Simulation summary

At the r²SCAN+rVV10 level, CaCu2Zn3 (space group P6/mmm) shows a density of 6.35 g/cm³, an energy above competing phases of -11 meV/atom, a cohesive energy of 2.82 eV/atom and a states at Fermi level of 0.39 per eV per atom. At the r2SCAN level, Na2SnSe3 (space group P21/c) shows a density of 3.93 g/cm³, an energy above competing phases of 13 meV/atom and a cohesive energy of 3.10 eV/atom. Experimentally, Na2SnSe3 (orthorhombic) has a density of 3.86 g/cm³ (single crystal, calculated from X-ray cell). At the r2SCAN level, Ag5SiO4 (space group Pnnm) shows a density of 7.40 g/cm³, an energy above competing phases of 8 meV/atom and a cohesive energy of 4.04 eV/atom. At the r²SCAN+rVV10 level, beta-ZrNBr shows a density of 5.47 g/cm³, an energy above competing phases of -189 meV/atom and a cohesive energy of 6.03 eV/atom. According to PBEsol, Zr2CSe MAX phase has a density of 7.11 g/cm³, an energy above competing phases of -122 meV/atom and a states at Fermi level of 0.15 per eV per atom. According to r²SCAN+rVV10, CsYHgSe3 (space group Cmcm) has a density of 5.90 g/cm³, an energy above competing phases of -12 meV/atom and a cohesive energy of 3.78 eV/atom. In the lab, CsYHgSe3 (Cmcm) shows a density of 5.954 g/cm³ (orthorhombic, calculated from X-ray cell). According to r2SCAN, V6IrGe (space group Pm-3) has a density of 8.85 g/cm³, an energy above competing phases of 22 meV/atom, a cohesive energy of 5.33 eV/atom and a states at Fermi level of 0.99 per eV per atom. At the r2SCAN level, Rh4Cu (space group R-3m) shows a density of 11.80 g/cm³, an energy above competing phases of 26 meV/atom, a cohesive energy of 5.11 eV/atom and a states at Fermi level of 1.04 per eV per atom. According to r2SCAN, CaCu9Ga4 (space group I4/mcm) has a density of 7.49 g/cm³, an energy above competing phases of -9 meV/atom, a cohesive energy of 3.66 eV/atom and a states at Fermi level of 0.40 per eV per atom. According to r²SCAN+rVV10, Cd3ZnSe4 (space group P-43m) has a density of 5.56 g/cm³, an energy above competing phases of 8 meV/atom and a cohesive energy of 2.79 eV/atom. At the r2SCAN level, Tb2GaSe (space group Cmcm) shows a density of 8.07 g/cm³, an energy above competing phases of -7 meV/atom and a states at Fermi level of 0.38 per eV per atom. According to r2SCAN, SrIn2S4 (space group Imma) has a density of 4.12 g/cm³, an energy above competing phases of 142 meV/atom and a cohesive energy of 3.77 eV/atom.